Calculated properties

[HSE06 hybrid DFT] spinel SnGe2N4 (remark: doubtful: it includes the strain energy of another functional's geometry): E_mix (ref. Ge3N4 and Sn3N4, both Fd-3m) = 35.24 meV per atom